crystal  space group  case  expt.  method  result
rhombohedral BaTiO3  R3m  -  BaTiO3 (P4mm): formation enthalpy -1659.8 kJ/mol, or -3.4405 eV/atom (298 K)  r2SCAN  formation enthalpy -3.41 eV per atom
Hf5CN4  R-3m  -  -  r2SCAN  compression modulus 273 GPa
pyrochlore-type O3PbTc  -  -  -  r2SCAN  compression modulus 163 GPa
Ca7Mn16BeAs16  Pm  (021) surface  -  r2SCAN  surface energy σ 1.03 J/m^2